According to PBEsol on HSE06 geometries, an O vacancy with added 2 H (charge +4; 2.4 Å into the amorphous Al2O3 from the interface; nearest its centre are H at 0.7 Å, O at 1.1 Å and Al at 2.0 Å) in a stack of amorphous Al2O3 on amorphous SiO2 (remark: atoms' shifts narrowly missed their lab check; one small model of the interface; includes a wider rearrangement of the stack; an unsure alignment; atoms move off their sites; the passivant doesn't stay bonded at the defect) has a defect-induced Al 2p BE shift in the initial-state approximation (one atom, 2.9 Å from the defect center) of 1.46 eV, a defect-induced Al 2p BE shift in the initial-state approximation (one atom, 3.1 Å from the defect center) of 0.77 eV, a defect-induced O 1s BE shift in the initial-state approximation (one atom, 3.1 Å from the defect center) of 2.20 eV, a defect-induced O 1s BE shift in the initial-state approximation (one atom, 3.2 Å from the defect center) of 1.62 eV, a defect-induced O 1s BE shift in the initial-state approximation (one atom, 3.5 Å from the defect center) of 1.77 eV and a defect-induced Al 2p BE shift in the initial-state approximation (one atom, 3.6 Å from the defect center) of 1.14 eV.

According to PBEsol on HSE06 geometries, an O vacancy with added 2 H (charge +4; 0.4 Å into the amorphous Al2O3 from the interface; nearest its centre are H at 2.1 Å, Ga at 2.3 Å and O at 2.4 Å) in a stack of a-Al<sub>2</sub>O<sub>3</sub>-coated a-InGa<sub>3</sub>Zn<sub>2</sub>O<sub>8</sub> (remark: atoms' shifts narrowly missed their lab check; one small model of the interface; includes a wider rearrangement of the stack; an unsure alignment; the passivant doesn't stay bonded at the defect) has a defect-induced Al 2p BE shift in the initial-state approximation (one atom, 2.7 Å from the defect center) of 1.48 eV, a defect-induced In 3d BE shift in the initial-state approximation (one atom, 2.8 Å from the defect center) of 1.21 eV, a defect-induced O 1s BE shift in the initial-state approximation (one atom, 2.9 Å from the defect center) of 1.11 eV, a defect-induced Al 2p BE shift in the initial-state approximation (one atom, 2.9 Å from the defect center) of 0.47 eV, a defect-induced O 1s BE shift in the initial-state approximation (one atom, 3.2 Å from the defect center) of 1.96 eV and a defect-induced Al 2p BE shift in the initial-state approximation (one atom, 3.4 Å from the defect center) of 1.04 eV.

At the PBEsol on r²SCAN geometries level, Y on Al's site (2.4 Å into the amorphous Al2O3 from the electrode's outer plane; nearest its centre are Y at 0.0 Å, O at 2.1 Å and O at 2.1 Å) in a stack of amorphous Al2O3 between Mo(110) electrodes with 6.2 more O per nm² (remark: atoms' shifts narrowly missed their lab check; one small model of the interface; the stack has a lower, rebuilt form) shows a defect-induced Al 2p BE shift in the initial-state approximation (one atom, 3.0 Å from the defect center) of -0.18 eV, a defect-induced Al 2p BE shift in the initial-state approximation (one atom, 3.2 Å from the defect center) of -0.28 eV, a defect-induced Mo 3d BE shift in the initial-state approximation (one atom, 3.2 Å from the defect center) of -0.08 eV, a defect-induced O 1s BE shift in the initial-state approximation (one atom, 3.2 Å from the defect center) of 0.08 eV, a defect-induced Mo 3d BE shift in the initial-state approximation (one atom, 3.3 Å from the defect center) of 0.05 eV and a defect-induced O 1s BE shift in the initial-state approximation (one atom, 3.3 Å from the defect center) of -0.01 eV.

According to PBEsol on HSE06 geometries, a Ge dangling bond (backed by three Ge) with added F (charge 0; 0.1 Å into the amorphous Al2O3 from the interface; nearest its centre are F at 1.0 Å, Ge at 1.0 Å and O at 2.0 Å) in a stack of Al2O3 on Ge(001) (remark: atoms' shifts narrowly missed their lab check; one small model of the interface; includes a wider rearrangement of the stack) has a defect-induced Al 2p BE shift in the initial-state approximation (one atom, 3.2 Å from the defect center) of 0.64 eV, a defect-induced O 1s BE shift in the initial-state approximation (one atom, 3.2 Å from the defect center) of -0.02 eV, a defect-induced O 1s BE shift without final-state effects (one atom 3.5 Å from the defect center, lower signed value of the 2 site types there) of -0.74 eV, a defect-induced O 1s core-level binding energy shift (initial-state approximation, single atom at 3.5 Å from the defect centre, higher-valued of 2 groups there) of -0.42 eV, a defect-induced Al 2p BE shift in the initial-state approximation (one atom, 3.6 Å from the defect center) of 0.58 eV and a defect-induced Ge 2p BE shift in the initial-state approximation (one atom, 3.7 Å from the defect center) of -0.17 eV.

At the PBEsol on HSE06 geometries level, interstitial H (charge -1; 3.4 Å into the amorphous Al2O3 from the interface at the Ga face (0001) of Al0.25Ga0.75N; nearest its centre are H at 0.0 Å, Al at 1.6 Å and Al at 1.7 Å) in a stack of (0001) Al<sub>0.25</sub>Ga<sub>0.75</sub>N capped with Al<sub>2</sub>O<sub>3</sub> (remark: atoms' shifts narrowly missed their lab check; one small model of the interface; the glass has partly ordered) shows a defect-induced Al 2p BE shift in the initial-state approximation (one atom, 2.5 Å from the defect center) of -0.13 eV, an initial-state contribution to the defect-induced O 1s binding-energy shift ΔE<sub>B</sub>, averaged over 2 atoms at a distance of 2.6 Å from the defect center of 0.04 eV, a defect-induced Al 2p BE shift without final-state effects (one atom 2.8 Å from the defect center, lower signed value of the 2 site types there) of -0.25 eV, a defect-induced Al 2p core-level binding energy shift (initial-state approximation, single atom at 2.8 Å from the defect centre, higher-valued of 2 groups there) of -0.13 eV, a defect-induced Al 2p BE shift in the initial-state approximation (one atom, 3.0 Å from the defect center) of -0.36 eV and a defect-induced Al 2p BE shift in the initial-state approximation (one atom, 3.2 Å from the defect center) of -0.22 eV.

At the PBEsol on r²SCAN geometries level, Si on Al's site (3.1 Å into the amorphous Al2O3 from the electrode's outer plane; nearest its centre are Si at 0.0 Å, O at 1.6 Å and O at 1.6 Å) in a stack of W(110)/a-Al<sub>2</sub>O<sub>3</sub>/W(110) stack with 6.2 extra O atoms per nm² (remark: atoms' shifts narrowly missed their lab check; one small model of the interface; the stack has a lower, rebuilt form; includes a wider rearrangement of the stack) shows a defect-induced Al 2p BE shift in the initial-state approximation (one atom, 3.1 Å from the defect center) of 0.14 eV, a defect-induced O 1s BE shift without final-state effects (one atom 3.1 Å from the defect center, lower signed value of the 2 site types there) of 0.22 eV, a defect-induced O 1s core-level binding energy shift (initial-state approximation, single atom at 3.1 Å from the defect centre, higher-valued of 2 groups there) of 0.32 eV, a defect-induced O 1s BE shift in the initial-state approximation (one atom, 3.2 Å from the defect center) of -0.58 eV, a defect-induced Al 2p BE shift in the initial-state approximation (one atom, 3.2 Å from the defect center) of 0.11 eV and a defect-induced Al 2p BE shift in the initial-state approximation (one atom, 3.3 Å from the defect center) of 0.31 eV.